* TiPt2S3Se3 (space group Cm), ε_biax = -2.25% in the (001) plane, all other strains zero: r2SCAN+D3(BJ)-ATM total energy per atom referenced to zero strain 12.76 meV/atom, average of the two in-plane principal stresses (tension taken as positive) -4.570 GPa
* Mg2CaBN3 (space group P63/mmc), ε_biax = -1.5% in the (0001) plane, all other strains zero: LAK total energy per atom referenced to zero strain 4.403 meV/atom, average of the two in-plane principal stresses (tension taken as positive) -3.328 GPa
* BaCaAg2As2 (space group P-3m1), +1% biaxial strain in the (11-20) plane: r²SCAN total energy per atom referenced to zero strain 1.608 meV/atom, average of the two in-plane principal stresses (tension taken as positive) 1.010 GPa
* ordered In0.5Ga0.5Se0.75Te0.25 (space group Cm), ε_biax = +2% in the (100) plane, all other strains zero: LDA total energy per atom referenced to zero strain 6.693 meV/atom, average of the two in-plane principal stresses (tension taken as positive) 1.873 GPa
* Ag2CO3 (space group P21/m), -0.75% biaxial strain in the (010) plane: PET-OMat-S+D3(BJ) (machine-learned potential) total energy per atom referenced to zero strain 0.431 meV/atom, average of the two in-plane principal stresses (tension taken as positive) -0.726 GPa
* AlB3N4 (space group P-43m), -0.5% strain applied along the [110] axis: r²SCAN total energy per atom referenced to zero strain 0.402 meV/atom, uniaxial normal stress (compression negative) -3.178 GPa
* Ag2PbBr4 (space group C2/m), +0.75% isotropic strain within the (010) plane: r²SCAN (remark: doubtful: it relaxed to a cell whose proportions differ from the given one's by over 8%) total energy per atom referenced to zero strain 0.301 meV/atom, average of the two in-plane principal stresses (tension taken as positive) 0.199 GPa
* WO3 (space group P-421m), +0.75% biaxial strain in the (001) plane: WC total energy per atom referenced to zero strain 1.011 meV/atom, average of the two in-plane principal stresses (tension taken as positive) 1.317 GPa